* HfO2 in No. 29, Ta–H complex (Ta(Hf)–H(i)), charge -1, C1 symmetry, local vibrational mode: the 2nd highest of 3: r2SCAN meta-GGA H→D isotope shift of the defect's harmonic vibrational frequency -415.9 1/cm, harmonic H/D frequency ratio with the defect's H replaced by D 1.395
* reactant complex of the gas-phase ligand exchange AlHF2 + AlH3 → AlH2F + AlH2F, multiplicity = 1: r2SCAN-D4//ωB97X-D3(BJ) (remark: not checked against measurements) H(298 K) − ΣH(free reactants, 298 K) -133.8 kJ mol⁻¹
* N adatom on the Ir(111) surface with an initial N areal density of 3.9 nm⁻², slab cell with a surface area of 1.03 nm²: r2SCAN+rVV10//rev-vdW-DF2 (remark: the same calculation in rev-vdW-DF2 missed its lab check on clean surfaces) ΔE_form (ref. NH3(g) and H2(g)) 1.09 eV, adsorption energy relative to that on the clean surface (positive = destabilized) 0.57 eV
* reaction Mo(C6H6)(CO)3* + O* → Mo(CO)3* + cyclo[CH(O)CHCHCHCHCH]* on Mo(110) precovered with 9.1 O per nm², slab cell with a surface area of 1.75 nm²: RPBE//rev-vdW-DF2 (remark: the path's real top is probably higher; only an estimate, as no saddle converged) activation barrier from reactants adsorbed at infinite separation 4.38 eV
* SiO2 on (1-100)-oriented GaN, Ga atom (bonded to 3 N at 1.99 to 2.02 Å; 0.0 Å from the defect's centre; 0.6 Å into the GaN from the interface) at a Ga dangling bond (backed by three N) (charge 0; spin moment 1 μB; 0.6 Å into the GaN from the interface) in a stack: r2SCAN ΔSCF on HSE06 geometries (remark: atoms' shifts narrowly missed their lab check; one small model of the interface; the mean of any spin-split line) Ga 2p core-level shift relative to the mean binding energy inside defect-free GaN -0.23 eV
* β-Si3N4(10-10) with 4.5 NH2 and 4.5 NH per nm², gain peak (mostly the N-H stretch of weakly hydrogen-bonded NH bonded to two Si; the highest in wavenumber of 3 such) in the infrared difference spectrum (after less before, reacting groups only, field normal to the surface, 20 cm-1 line width) of the step N-H* + HfCl4 → N-HfCl3* + HCl, 1.3 nm² cell: r2SCAN+rVV10 (remark: such values missed their lab check in r2SCAN+rVV10; the product may have lower forms) wave number (harmonic) 3512 1/cm
* cubic diamond (C), Al–B complex (Al(C)–B(C)), charge +1, spin 1/2, about Cs symmetry, nucleus: C with 3 C at 1.50 to 1.52 Å and 1 Al at 1.80 Å, 2.88 Å from the atom with the most spin, mean of 2 alike: r2SCAN on HSE06 geometries (remark: probably depends on the cell's size; in a test radical the isotropic part was over 25% off the all-electron value) ¹³C Fermi contact term a 6.10 MHz, ¹³C anisotropic hyperfine parameter b (A∥ = a + 2b) 5.78 MHz
* amorphous In-Zn-O with In:Zn = 1:3, Zn atom (bonded to 4 O at 1.92 to 2.06 Å), pristine structure from quench run 5: r2SCAN meta-GGA (remark: such values missed their lab check; a learned potential made the glass) electric quadrupole interaction constant C_Q(⁶⁷Zn) 14.7 MHz, electric-field-gradient (EFG) asymmetry η 0.62
* amorphous In-Zn-O with In:Zn = 1:1, O atom (bonded to 4 In; 2.97 Å from the defect) at interstitial H (charge -1; as a hydroxyl; nearest metals Zn at 2.3 Å, Zn at 2.5 Å, In at 2.8 Å, Zn at 3.3 Å and In at 3.3 Å): r2SCAN meta-GGA (remark: such values missed their lab check; a learned potential made the glass; it may ionize in a larger cell; metals trap two of the electrons, and in HSE06 such forms are almost never as stable as charge +1) ¹⁷O C_Q -3.18 MHz, electric-field-gradient (EFG) asymmetry η 0.54
* amorphous In-Zn-O with In:Zn = 5:1, O atom (bonded to 4 In at 2.09 to 2.39 Å) (the higher in coupling of 2 such), pristine structure from quench run 3: HSE06 on r2SCAN geometries (remark: such values missed their lab check; a learned potential made the glass) ¹⁷O C_Q 2.63 MHz
* low-density amorphous InGaZnO4 (5.24 g/cm³), O atom (neighbours Ga at 1.86 Å (which has 4 O), Ga at 2.02 Å (5 O), In at 2.24 Å (6 O), In at 2.37 Å (5 O); 3.37 Å from the defect) at an O vacancy (charge 0; the missing O was bonded to 2 Ga and 1 Zn; nearest metals Zn at 1.5 Å, Ga at 1.5 Å, Ga at 2.6 Å, In at 3.3 Å and In at 3.8 Å), 1 eV smearing, energy calibration from the experimental ZnO peak position: LAK with a full core hole on r2SCAN geometries (remark: such values missed their lab check; a learned potential made the glass; includes a lasting rearrangement of the glass) onset energy of the oxygen K-edge NEXAFS spectrum at the 0.25 Mb level 532.10 eV, spectral centroid Ec of the oxygen K-edge absorption in the range 528 to 548 eV 538.70 eV, 1st peak energy in O K-XANES (of 3 peaks) 533.6 eV, energy position of oxygen K-edge XANES peak 2 of 3 536.9 eV, energy position of peak 3 of 3 in the O K-edge absorption spectrum 541.1 eV
* polar o-Hf0.5Zr0.5O2 with 3.12% of the cations replaced by Sr and 1.56% of the O sites left vacant as compensation, (111)-oriented film at +2% epitaxial strain, biaxial, one Zr16Hf15SrO63 special quasirandom structure, uniform switching in which polar layers become spacers and vice versa: r2SCAN+rVV10 average displacement of the anions with respect to the cations 0.500 Å, average dynamical charge per anion along the switching path -1.96 e
* free-standing ZrO2 slab (parent phase: polar orthorhombic Pca21, orientation: (010), cation layers: 6), P along c, 2×1 supercell, clean faces, 1 Ti_Zr per 54 Å² cell, dopants in the subsurface cation layer: LDA on r2SCAN+rVV10 geometries (remark: not checked against measurements) dissolution energy of rutile TiO2 with displaced host cations forming monoclinic ZrO2 -0.242 eV per Ti, dopant-induced shift in the vacuum-level step ΔE_vac (dopant side minus far side) -0.17 eV
* Pd(111) with 1.0 Cl per nm² on its terrace, etch step *Pd + *Cl → PdCl(g) (the Pd is an adatom, and takes Cl from the terrace), 1.05 nm² cell: r2SCAN+rVV10 (remark: not checked against measurements; r2SCAN+rVV10's magnetism here may be an artefact; the open-shell product is less sure) E_rxn to the isolated products 3.39 eV, reaction energy of the product desorption step 3.34 eV, desorption energy of the gaseous product from its lowest adsorbed form found 3.43 eV
* 4H-SiC in P63mc, N on C's site next to Ti on Si's site, 4H polytype, charge 0, spin 1/2, on the hexagonal site of C and the quasi-cubic site of Si, about Cs symmetry, nucleus: Si with 4 C at 1.83 to 1.90 Å, 3.11 Å from the atom with the most spin, mean of 2 alike: r2SCAN on HSE06 geometries (remark: rough, as it's sensitive to the k-mesh; the isotropic part lacks core polarization) ²⁹Si isotropic hyperfine coupling constant -34.2 MHz, ²⁹Si dipolar hyperfine coupling T (A∥ = a_iso + 2T) -1.46 MHz
* θ-Al2O3 in C2/m, vacancy of Al, on the Al site with 4 O neighbours at a mean 1.77 Å, net spin 3 μB at charge +2 and 2 μB at charge +1: DD-r2SCAN (remark: the same atoms are lower as another defect; the spin is unsure) mass-weighted atomic displacement between the relaxed +2 and +1 charge states 1.93 amu^½ Å, largest atomic displacement between the +2 and +1 charge states 0.18 Å
* fluorine solute at the Σ11[1-10](332) symmetrical tilt grain boundary in face-centered cubic copper, 1.20 nm² per solute atom: DFT (PBEsol) (remark: only its sign in r2SCAN was checked against measurements) change in Griffith work of interfacial separation per solute atom (Rice-Wang, negative if embrittling), solute at the energetically preferred site on either fracture surface -2.07 eV
* In-Ga-Zn oxide (amorphous, 2:3:1 metal atomic ratio), Zn atom (bonded to 5 O; 2.60 Å from the defect) at an O vacancy holding two H (charge +2; as one H on metal and a hydroxyl; the missing O was bonded to 1 In and 2 Ga; nearest metals Ga at 1.9 Å, In at 2.1 Å, Ga at 2.5 Å, In at 3.1 Å and Ga at 3.5 Å): r2SCAN meta-GGA (remark: such values missed their lab check; a learned potential made the glass) electric quadrupole interaction constant C_Q(⁶⁷Zn) -13.9 MHz, electric-field-gradient (EFG) asymmetry η 0.89
* zircon-type HfSiO4, F–Si complex (F(O)–Si(Hf)), most favourable atomic arrangement for each defect charge: HSE06 hybrid DFT (remark: the supercell may bias an open shell's anisotropy; not checked against measurements) formation energy sensitivity to equibiaxial tensile strain in the (001) plane for the defect with charge 0, ∂E_form/∂ε -18 meV/%, lowest slope of formation energy vs. tensile strain among defect orientations, uniaxial stress along [100], charge 0 -44 meV/%, dE_f/dε for uniaxial stress ∥ [100] (ε > 0 in tension, q = 0, max. over orientations) 27 meV/%
* 4-atom Nb nucleus on a Co(0001) substrate, unreacted adsorbed state: r2SCAN+rVV10 (remark: this method missed its lab check; the program warned about an electronic state) energy difference between heaped or upright and flat-lying structures (former minus latter) 0.81 eV
* an extra Ni atom in organosilicate glass (SiCOH) with one methyl group to three Si, Fermi level at mid-gap: PBEsol on r2SCAN geometries (remark: not checked against measurements; the glass is a bond-switching model; a higher charge may be more stable) ground-state charge state 0.00 e
* Ru(acac)3 adsorbed on Ru(10-15) precovered with 5.9 CO per nm², 1.69 nm² cell, acac: acetylacetonate: RPBE//rev-vdW-DF2 (remark: the same calculation in rev-vdW-DF2 missed its lab check on clean surfaces) adsorption energy E_ads (negative = bound) 2.42 eV, adsorption energy relative to that on the clean surface (positive = destabilized) 3.87 eV
* aqueous conversion of [Mn(C4H3O6)(H2O)3]⁻ (octahedral, sextet, ligand bound by 1 alcohol O and 2 carboxyl O, protonated at alcohol O) to [Mn(C4H4O6)(OH)(H2O)3]⁻ (octahedral, sextet, ligand bound by 2 carboxyl O, protonated at alcohol O ×2), balanced by liquid water; ligand, in any protonation state: L-tartrate: ωB97M-V/SMD//B3LYP-D4 with no outer waters (remark: not checked against measurements) change in standard Gibbs free energy at 25 °C 5.8 kJ mol⁻¹
* In-Ga-Zn oxide (amorphous, 3:2:1 metal atomic ratio), O atom (bonded to 2 In and 1 Ga; 2.59 Å from the defect) at an O vacancy holding one H (charge +1; as H on metal; the missing O was bonded to 1 In, 2 Ga and 1 Zn; nearest metals Ga at 1.9 Å, In at 2.4 Å, Zn at 2.5 Å, Ga at 2.6 Å and Ga at 3.5 Å): HSE06 on r2SCAN geometries (remark: such values missed their lab check; a learned potential made the glass; the sign means little, as η is near 1) ¹⁷O C_Q 5.56 MHz